Simulation summary

At the r2SCAN meta-GGA level, Cu2TiSn (Pmmn) shows an electron occupation of the 3d subshell per copper atom of 9.7, a barycentre of the filled part of the Cu 3d band referenced to the Fermi energy of -3.39 eV, an electron occupation of the 3d subshell per titanium atom of 3.0, a barycentre of the filled part of the Ti 3d band referenced to the Fermi energy of -1.68 eV, an electron occupation of the 5s subshell per tin atom of 1.4 and a barycentre of the filled part of the Sn 5s band referenced to the Fermi energy of -8.41 eV. At the r²SCAN+U level, monoclinic TiOF (P2/m, monoclinic) shows a computed Eg (direct) of 0.92 eV. At the r²SCAN+SOC level, triclinic C7H13O8N (P1, triclinic) shows an electronic band gap at the r2SCAN+SOC level of 5.12 eV. At the r²SCAN+U shifted to the HSE06 gap level, monoclinic PbFePuO5 (lead iron plutonium oxide) (C2/c, monoclinic) shows a long-wavelength refractive index of 2.22, an electronic part of the relative permittivity (εel) of 4.94, a 589 nm refractive index of 2.33, a Δn(λ → ∞) of 0.062, a 589 nm birefringence of 0.069 and an optical absorption edge at 1 μm⁻¹ (direct transitions only) of 2.74 eV. According to r²SCAN+rVV10, monoclinic RbCdSnBr5 (rubidium cadmium tin bromide) (C2/c, monoclinic) has a computed Eg (direct) of 2.55 eV and a bandgap calculated with spin–orbit coupling (SOC) of 2.34 eV. At the r2SCAN meta-GGA level, triclinic CsKMo3O10 (cesium potassium molybdenum oxide) (P-1, triclinic) shows a hull distance of 0.0 meV atom⁻¹, an E_coh per atom of 5.34 eV per atom and a ρ_calc of 4.05 g/cc. At the r²SCAN+rVV10 level, tetragonal Ba4MnP4 (barium manganese phosphide) (P42/nmc, tetragonal) shows a volume scaling exponent of the magnetic moment of 0.73 and a bulk modulus (K) of 42.4 GPa. According to r2SCAN meta-GGA, orthorhombic Ti4AsN2 (Cmcm, orthorhombic) has a Ti-3d N(EF) per eV per Ti atom of 0.72, an As-4s N(EF) per eV per As atom of 0.008, an As-4p N(EF) per eV per As atom of 0.078 and a N-2p N(EF) per eV per N atom of 0.064.